First-principles data

InP, complex of magnesium at the indium position and a phosphorus-on-indium antisite defect, charge +1, atom: In with 4 P at 2.54 to 2.67 Å, 4.1 Å from the defect by r2SCAN meta-GGA → ground-state q_Bader(In) 0.82 e, Bader charge difference Δq of In (defective minus pristine crystal) 0.00 e